DFT results

According to HSE06, trigonal Sn2ZrTe3S2Se (#156) has a calculated band gap of 0.0 eV.
At the r²SCAN level, rhombohedral In2GaAl2P5 (#160) (under uniaxial strain of +2.4% in the [1-100] direction) shows a lattice constant a of 4.053 Å, a lattice constant c of 48.75 Å, a density of 3.708 g/cm³, a mean distance to the nearest neighbour of 2.401 Å, a shortest distance from Al to its first shell of neighbours of 2.357 Å and a longest distance from Al to its first shell of neighbours of 2.446 Å.
At the PBEsol level, TaNb2Ru9 (P4/mmm) shows a density of states within about 0.4 eV of the Fermi level of 1.122 states/eV per atom.
At the PET-OMAD-S (machine-learned potential) level, rhombohedral In2Al2AsSb3 (#160) shows a bulk modulus of 48 GPa.
At the PBE level, rhombohedral TiTa2Nb2N5 (#160) (pressure: 12 GPa) shows a lattice constant a of 3.059 Å, a lattice constant c of 37.72 Å, a density of 10.85 g/cm³, a mean distance to the nearest neighbour of 2.154 Å, a shortest distance from N to its first shell of neighbours of 2.102 Å and a longest distance from N to its first shell of neighbours of 2.198 Å.
At the PBE level, rocksalt HfN shows a density of states within about 0.2 eV of the Fermi level of 0.293 states/eV per atom and a mean Fermi velocity of 11.22 10⁵ m/s.
According to PET-OMat-S (machine-learned potential), monoclinic PtWO4 (#13) has a lowest optical phonon at the zone centre (negative if imaginary) of -69.59 cm⁻¹.
According to r²SCAN, monoclinic NbW2VSi5 (#8) has a density of states within about 0.2 eV of the Fermi level of 0.272 states/eV per atom.
According to LDA, Cd3ZnTe2Se2 (Amm2) (-2.4% uniaxial strain along [001]) has a calculated smallest direct gap of 0.246 eV.
According to MACE-MPA-0 (machine-learned potential), orthorhombic TaSbO5 (#38) has a shear modulus (Hill average) of 78.62 GPa, a Young's modulus (Hill average) of 206.2 GPa and a highest zone-centre vibration of the computed cell of 892.7 cm⁻¹.
At the PBE level, tetragonal TiO2 (#136) (in the unit cell of GeO2) shows a mean distance to the nearest neighbour of 1.918 Å and a mean distance from the Ti site to its 6 nearest neighbours of 1.919 Å.
According to PET-OMat-S (machine-learned potential), monoclinic HfW2TiO8 (#6) (under uniaxial strain of -1% in the [010] direction) (remark: doubtful: it relaxed to a cell whose proportions differ from the given one's by over 8%) has a volume of 12 Å³/atom.
At the PBEsol level, cubic ScB12 ((110) biaxial strain, ε = -0.75%) shows a density of 2.935 g/cm³, a mean distance to the nearest neighbour of 1.756 Å, a shortest distance from B to its first shell of neighbours of 1.667 Å, a longest distance from B to its first shell of neighbours of 1.763 Å and a strain normal to the (110) plane of 0.252 %. As measured, unstrained ScB12 (cubic, Fm-3m) has a density of 2.836 g/cm³ (X-ray density).
According to revPBE, monoclinic Sn2Ge2SeTe3 (#8) (under uniaxial strain of -2% in the [001] direction) (remark: doubtful) has a mean electron mass of 0.27 m_e.
According to PBE+U, Ba2LaNi3O7 (Pmmm) has a lattice constant a of 3.932 Å, a lattice constant b of 4.040 Å and a lattice constant c of 11.65 Å.
At the PBEsol level, Cu6TaNbSe8 (P-42m) shows a volume of 22 Å³/atom.